Computed values

At the r²SCAN level, Ge substituting for Ga (site 2 of 2) in Ga4AlAs5 in Cm (1 in 12) shows a calculated widest gap near the Fermi level of 0.866 eV and a calculated gap between filled and empty levels of 0.000 eV. Measurements on Al0.2Ga0.8As (alloy, F-43m) find a band gap of 1.7 eV (film, host layers of quantum well solar cell).

At the DD-PBE0 level, BeZnS2 in P-4m2, #115 shows a calculated widest gap near the Fermi level of 4.417 eV and a calculated gap between filled and empty levels of 4.417 eV.

According to evGW0@r2SCAN, a sulfur atom occupying a chlorine lattice site (S_Cl) in ordered Ba2AsCl0.5I0.5 in P2/m, #10 (1 out of 4) (remark: doubtful) has a calculated widest gap near the Fermi level of 0.997 eV and a calculated gap between filled and empty levels of 0.997 eV.

At the HSE06 level, ordered Cd0.5Zn0.5Te in R3m, #160 shows a calculated widest gap near the Fermi level of 1.742 eV and a calculated gap between filled and empty levels of 1.742 eV.

At the HLE16 level, a bromine atom occupying a sulfur lattice site (Br_S) (site 1 of 6) in ordered ZnS0.75Se0.25 in Cm, #8 (1 out of 12) shows a calculated widest gap near the Fermi level of 2.851 eV and a calculated gap between filled and empty levels of 0.000 eV.

At the TM level, a bismuth atom occupying an arsenic lattice site (Bi_As) in chalcopyrite zinc germanium diarsenide in I-42d, #122 (1 out of 16) shows a calculated widest gap near the Fermi level of 0.304 eV and a calculated gap between filled and empty levels of 0.304 eV. Experiment gives undoped ZnGeAs2 (chalcopyrite, I-42d) a band gap of 1.15 eV (300 K).

At the HSE06 level, a neutral Xe interstitial in RbKTeF6 in P3 (27-atom cell) shows a calculated widest gap near the Fermi level of 6.176 eV and a calculated gap between filled and empty levels of 6.176 eV.

According to LDA, quartz (silicon(IV) oxide) in P3_221, #154 has a calculated widest gap near the Fermi level of 5.624 eV and a calculated gap between filled and empty levels of 5.624 eV. Experiment gives it a band gap of 8.9 eV (α-quartz).